{"compound": "Al3Ir", "space_group": "P6_3/mmc", "system": "free-standing (0001) nanofilm (thickness 1.16 nm), 9 atomic layers, both faces Al-terminated and cut 1.32 Å above the next Al/Ir layer, 300 K, current along [1-100]", "method": "r2SCAN", "remark": "not checked against measurements; magnetic here, unlike the bulk, perhaps spuriously", "ballistic conductance per width [G₀/nm]": 5.89, "ballistic conductance per cross-sectional area [×10¹⁵ S/m²]": 0.393, "ratio to the bulk's ballistic conductance per area": 1.68, "ratio to the bulk's conductivity (at the same constant relaxation time)": 2.06, "share of the ballistic conductance in the majority spin channel [%]": 69}
{"compound": "Mo3Al", "space_group": "Pm-3n", "system": "Y solute, rich limits set by the pure elements or spontaneous vacancies, ignoring other compounds", "method": "PBEsol on r2SCAN geometries", "remark": "the same calculation in r2SCAN missed its lab check", "equilibrium activation energy of diffusion by Mo vacancies, from its most stable site (Mo-rich) [eV]": 6.29, "equilibrium activation energy of diffusion by Mo vacancies, from its most stable site (Al-rich) [eV]": 5.98}
{"compound": "4H-SiC", "space_group": "P63mc", "system": "Si on C's site next to interstitial O, 4H polytype, charge -1, spin 1/2, on the hexagonal site of C, about Cs symmetry, nucleus: Si with 1 O at 1.82 Å, 3 C at 1.89 to 1.90 Å and 1 Si at 2.24 Å, 2.24 Å from the atom with the most spin", "method": "PBEsol on HSE06 geometries", "remark": "this charge is never the stable one; the isotropic part lacks core polarization", "isotropic ²⁹Si hyperfine coupling a [MHz]": -47.8, "axial ²⁹Si hyperfine coupling b (A∥ = a + 2b) [MHz]": -18.5}
{"compound": "monoclinic hafnium(IV) oxide", "space_group": "P2_1/c", "system": "pair made of substitutional N on the O site and substitutional La on the Hf site (N_O–La_Hf), charge -1, spin 1/2, on the O site with 4 Hf at a mean 2.20 Å, about C1 symmetry, nucleus: O with 4 Hf at 2.11 to 2.32 Å, 2.58 Å from the atom with the most spin", "method": "r2SCAN on HSE06 geometries", "remark": "this charge is never the stable one", "quadrupole coupling eQVzz/h of ¹⁷O [MHz]": -0.85, "net spin on the atom (in its Voronoi cell) [electrons]": 0.035}
{"compound": "amorphous In-Ga-Zn oxide (In:Ga:Zn = 1:4:1)", "system": "102 O atoms, defect-free, quenched sample 7", "method": "r2SCAN", "remark": "not checked against measurements; a learned potential made the glass", "standard deviation over atoms of the initial-state O 1s shift [eV]": 0.39, "lowest initial-state O 1s binding-energy shift (relative to their mean) [eV]": -0.88, "highest initial-state O 1s binding-energy shift (relative to their mean) [eV]": 1.22}
{"compound": "the reaction N2O* → NO* + N* on Ru(0001) precovered with 2.9 PF3 per nm²", "system": "1.02 nm² cell", "method": "optB88-vdW//rev-vdW-DF2", "remark": "not checked against measurements", "reaction energy (each species adsorbed separately) [eV]": -2.11}
{"compound": "adsorbate-free Cu(100) surface", "system": "ordered monolayer of the carboxylic acid C12H25NO2 (R-COOH → RCOO* + ½ H2, R = 11-aminoundecyl), 5.26 molecules per nm², 2 per cell", "method": "rev-vdW-DF2", "remark": "this kind of calculation missed its lab check", "monolayer thickness (from the uncoated surface's top atom to the molecules', not counting H) [Å]": 15.6}
{"compound": "clean Si0.5Ge0.5(100)-p(2×2) with buckled dimers", "system": "intact adsorbed ZrCl4, coverage 0.82 per nm²", "method": "r2SCAN on r2SCAN+rVV10 geometries", "remark": "one random arrangement of the alloy", "shift of the vacuum level by the adsorbate (relative to the adsorbate-free surface) [eV]": 0.36}
{"compound": "ordered Hf0.5Zr0.5O2", "space_group": "Pc", "system": "pair made of substitutional Si on the Hf site and substitutional C on the O site (Si_Hf–C_O), polar orthorhombic phase, Hf and Zr in alternate (001) planes, charge +1, spin 1/2, on the O site with 2 Hf and 1 Zr at a mean 2.11 Å, about C1 symmetry, nucleus: Zr with 7 O at 2.02 to 2.87 Å and 1 C at 2.45 Å, 2.45 Å from the atom with the most spin", "method": "DD-PBE0 on HSE06 geometries", "remark": "the sign means little, as η is near 1", "quadrupole coupling eQVzz/h of ⁹¹Zr [MHz]": 31.2}
{"compound": "diamond cubic elemental silicon", "system": "pair made of substitutional Sb and substitutional C (Sb_Si–C_Si), net spin 1 μB at charge 0 and 0 μB at charge -1", "method": "HISS", "remark": "this method missed its lab check", "transition level above valence band (0/-1) [eV]": 1.38, "transition level below conduction band (0/-1) [eV]": 0.04}
{"compound": "(0001)-oriented wurtzite Al0.67Sc0.33N between shorted (110)-oriented molybdenum electrodes", "system": "8 cation planes thick, ordered alloy with zigzag chains of the rarer cation, bcc Mo strained to fit the film, abrupt single-domain model, with 1/3 H added for each outermost cation at its top interface, polarized toward the top interface", "method": "r2SCAN+rVV10", "remark": "not checked against measurements", "out-of-plane polarization in the film's middle as a share of the bulk's [%]": 103}
{"compound": "gaseous Nb(O)H(OiPr)2", "system": "name: hydridodiisopropoxooxoniobium", "method": "ωB97M-V//ωB97X-D3(BJ)", "Nb 4d share of the extra electron's orbital in the relaxed anion [%]": 80, "O 2p share of the extra electron's orbital in the relaxed anion [%]": 10, "share of the extra electron's orbital in the relaxed anion that lies outside the free atoms' occupied shells [%]": 4, "root-mean-square radius of the extra electron's orbital in the relaxed anion [Å]": 1.5}
{"compound": "oxygen vacancy in amorphous In–Ga–Zn–O (In:Ga:Zn = 3:2:1)", "system": "mean over samples", "method": "HSE06 (relaxed in HSE06)", "remark": "a learned potential made the glass; not checked against measurements; the RPA puts such levels lower in energy", "transition level below conduction band (+2/0, between each charge's most stable site) [eV]": -0.17}
{"compound": "AlAs (F-43m) with a substitutional selenium concentration of 1.4×10²¹ cm⁻³ (6.25% of the arsenic sublattice)", "system": "periodic array of neutral dopants, at the undoped r2SCAN lattice, no spin-orbit coupling", "method": "r2SCAN", "remark": "not checked against measurements", "dopant scattering potential for electrons (rms matrix element times cell volume, between states 1.11 Å⁻¹ apart and 0.00 eV from the band edge) [eV Å³]": 49}
{"compound": "IGZO (ZnInGaO4)", "space_group": "R3m", "system": "substitutional Ca on the Zn site (Ca_Zn), ordered model, neutral, 1e20 defects/cm³", "method": "HSE06 (partly with r2SCAN force constants) + T-matrix and Boltzmann transport", "remark": "the same calculation in r2SCAN missed its lab check; the real, disordered material conducts heat much less well", "mean phonon-defect scattering rate (0.5 THz) [ns⁻¹]": 0.028, "mean phonon-defect scattering rate (1 THz) [ns⁻¹]": 0.42, "mean phonon-defect scattering rate (1.5 THz) [ns⁻¹]": 3.2}
{"compound": "hexagonal lanthanum sesquioxide", "space_group": "P-3m1", "system": "pair made of substitutional Zr on the La site and substitutional Al on the La site (Zr_La–Al_La), charge +1, C1 but nearly Cs symmetry, local vibrational mode: the 4th highest of 4 found about its light atoms, mainly a stretch of O-Al", "method": "r2SCAN", "share of the mode's kinetic energy (on an O 1.81 Å from the defect's Al, the higher in share of 2 such)": 0.36, "share of the mode's kinetic energy (on an O 1.81 Å from the defect's Al, the lower in share of 2 such)": 0.18, "share of the mode's kinetic energy (on the defect's Al)": 0.15, "share of the mode's kinetic energy (on an O 1.77 Å from the defect's Al)": 0.07, "share of the mode's kinetic energy (on an O 1.80 Å from the defect's Al)": 0.02}
{"compound": "clean (10-10) surface of wurtzite ZnO", "system": "Cl atom (bonded to Hf, and to Zn of the surface; one of 4 alike) of intact adsorbed HfCl4, coverage 0.75 per nm²", "method": "r2SCAN+rVV10", "bond length Cl-Hf [Å]": 2.55, "bond length Cl-Zn (to the surface) [Å]": 2.37, "height above the adsorbate-free surface's top heavy atom [Å]": 2.0}
{"compound": "the reaction RuCl2(CO)3* + H* → RuCl(CO)3* + HCl* on Ru/Si-terminated CsCl-type RuSi(110) precovered with 10.3 H per nm²", "system": "0.97 nm² cell", "method": "rev-vdW-DF2", "remark": "this method missed its lab check on clean surfaces' barriers; the clean surface was searched harder than the layer", "energy of the transition state less that on the clean surface, both relative to the gas [eV]": 1.44}
{"compound": "Na substituted at the Ru position in non-crystalline Ru80P20", "system": "mean over sites", "method": "PBEsol on r2SCAN geometries", "remark": "not checked against measurements; a learned potential made the glass; only 2 sites gave a value; sites were chosen for an easy hop of the host's atom", "binding energy to a neighbouring Ru vacancy (positive if they attract) [eV]": 0.43}
{"compound": "cyclo-[C(CHCH)CHCHCHCH] on Al-terminated Ni2Al3(10-11)", "method": "rev-vdW-DF2", "net Bader charge on the adsorbate [e]": -2.81, "work function change on adsorption (one adsorbate per 1.21 nm²) [eV]": -0.15, "highest harmonic wavenumber of the adsorbate [cm-1]": 3110}
{"compound": "indium gallium oxide (amorphous, 1 In per 5 Ga)", "system": "Ga atom (neighbours O at 1.82, 1.86, 1.87 and 1.93 Å; nearest metal Ga at 2.88 Å; 2.46 Å from the defect) at interstitial H (charge +1; as a hydroxyl; nearest metals Ga at 2.5 Å, In at 2.6 Å, Ga at 2.6 Å, Ga at 2.7 Å and In at 2.8 Å)", "method": "r2SCAN ΔSCF", "remark": "not checked against measurements; a learned potential made the glass; without the cell's charged background, about 0.2 eV higher per unit of positive charge", "core-level Ga 2p binding-energy shift (relative to its element's mean in the defect-free film) [eV]": 0.86}
{"compound": "bare Ag(111)", "system": "ordered monolayer of the amine C8H19N (R-NH2 → RNH2*, R = octyl), 4.63 molecules per nm², 1 per cell", "method": "BEEF-vdW on rev-vdW-DF2 geometries", "remark": "this kind of calculation missed its lab check; such changes were mostly too negative", "change in work function on coating [eV]": -2.34}
{"compound": "gas-phase silylation MoHCp(CO)3 + SiH4 → MoH(SiH3)(CO)3 + CpH", "method": "ωB97X-D3(BJ)", "remark": "a species has a lower, rearranged form; an atom bridges the metal and another atom in the product", "reaction entropy at 298 K and 1 bar [J/(mol K)]": 43.5, "zero-point contribution to the reaction enthalpy [kJ/mol]": 2.5}
{"compound": "reaction of RuH2F3 with H2 to form RuH3F2 and HF in the gas phase", "method": "ωB97X-D3(BJ)", "remark": "a species has a lower, rearranged form; a species is a high-lying doublet, not what would really form", "reaction entropy at 298 K and 1 bar [J/(mol K)]": 27.6, "zero-point contribution to the reaction enthalpy [kJ/mol]": 7.2}